* boundary diffusion of Zn in hcp Ru along the (11-24)[1-100] symmetric tilt boundary: RPBE (remark: the same calculation in r2SCAN missed its lab check) segregation energy from its most stable site in bulk Ru (negative if bound) -0.74 eV